First-principles data

| Crystal | Space group | Method | Result | experiment |
|---|---|---|---|---|
| cubic copper(II) selenide | F-43m | r²SCAN+rVV10 | heat of formation -0.17 eV per atom | CuSe (P63/mmc): formation enthalpy = -39.5 kJ/mol (298 K) |
| tetragonal KNa2BN2 | I4/mmm | a calculation of effective masses (r²SCAN on HSE06's structure, without spin-orbit coupling) | avg. m_h* 2.72 m_e; m*_DOS,e 0.45 m_e; minimum directional electron effective mass 0.41 m_e; largest principal value of the conduction-band effective mass tensor 0.58 m_e; energy separation to the next conduction band at the CBM 2.41 eV; hole density-of-states effective mass 9.00 m_e | - |